Calculated properties

MoN (space group Pnma), Al migration by the interstitial mechanism, axes b < c < a by HSE06 on r2SCAN geometries (remark: not checked against measurements; the perfect host can distort, which makes this less sure; a hybrid on so coarse a k-mesh is unreliable in a metal) → migration barrier (along [010]) 2.60 eV